DFT results

Ca4NSbTe [No. 63] by r²SCAN+rVV10 (remark: without LO-TO splitting) -> maximum zone-center phonon frequency (no LO-TO splitting) 467 1/cm
NiV3O8 [P1], at 300 K by r²SCAN+U -> Λ_median of heat-carrying phonons 31 nm, median phonon group velocity (heat-carrying modes) 3.6 km/s, median heat-carrier lifetime 6.5 ps
CCdFO3Rb [No. 187], conduction-band electrons by r²SCAN + spin-orbit coupling -> highest power factor normalised by the relaxation time at room temperature 2.8 ×10¹⁰ W/(m K² s), highest power factor normalised by the relaxation time at 600 K 7.7 ×10¹⁰ W/(m K² s), highest power factor normalised by the relaxation time at 900 K 14 ×10¹⁰ W/(m K² s)
B4ErFe3O12 [No. 155] by r²SCAN+U (remark: has imaginary modes) -> minimum phonon frequency (negative if imaginary) -30 1/cm, max. phonon frequency 1415 1/cm, highest zone-center longitudinal optical phonon frequency 1401 1/cm